Computed values

compound; space group; system; method; remark; result; experiment
monoclinic ScAg8Zn4; #12; V_{Ag}^{×} center (12-fold site), 26 atoms per supercell, pure elements as reference; HSE06; doubtful: it includes the strain energy of another functional's geometry; formation enthalpy 0.70 eV; -
ZnSe; R3m; (11-20) surface, 6.0 Å film; LDA; -; IP 5.93 eV; ZnSe (F-43m): ionisation energy 6.82 eV (vacuum-cleaved surface)
Mg2ZnSi; -; (010) film, about 8 Å thick (on the ordered crystal's own axes), with Cd for the outermost Mg; PBEsol; -; theoretical band gap 0.00 eV; -
tetragonal Ag2CdGeS4 (100); #121; thickness t = 11.2 Å; r2SCAN; -; theoretical band gap 1.34 eV; bulk Ag2CdGeS4 (orthorhombic): band gap 2.32 eV
SrV2O6; C2/c; (001) surface, 11.2 Å film; vdW-DF2; -; electron affinity (EA) 4.31 eV; -
RuPt4NiGe4; Amm2; neutral C interstitial, 30-atom cell, from the pure elements; r2SCAN; -; formation enthalpy 1.69 eV; -
monoclinic HfNbCoSi2 (010); #12; thickness t = 5.7 Å; r2SCAN+rVV10; -; electron work function 4.42 eV; -
hexagonal MgHf2C; #194; -; HSE12; -; density of states N(E) averaged over approximately E_F ± 0.4 eV 0.417 states/eV per atom; -
orthorhombic CoCu7Pd; #44; -; MACE-MPA-0 (machine-learned potential); -; "Voigt–Reuss–Hill shear modulus 53.18 GPa; Young's modulus E in the Hill approximation 141.7 GPa; highest zone-center phonon frequency of the computed cell 214.0 cm^-1; energy of mixing ΔE_mix (reference states: CoPd8 and CoCu8, both in space group I4/mmm) -31.32 meV/atom; Poisson's ratio from the Hill-averaged bulk and shear moduli 0.332; polycrystalline longitudinal elastic wave velocity v_l 4.816 km s⁻¹"; -
SbGaO3; Cm; -; r2SCAN; doubtful; electron effective mass m* 0.42 m₀; -
Cs2MoBr6; Fm-3m; Te substituting for Br, 1 in 24; PBEsol; -; "density of states N(E) averaged over approximately E_F ± 0.4 eV 0.365 states/eV per atom; spin polarisation of the electronic states near the Fermi level 96.91 %; total magnetic moment per cell 7 μ_B; largest local spin magnetic moment μ_spin 1.569 μ_B"; -
Ta3V2C5; -; film with its surfaces parallel to the (100) planes, slab thickness ca. 9 Å, Miller indices {211} in the underlying cubic lattice, Hf substitution at the outermost Ta positions; HSE06; -; electron work function 3.57 eV; -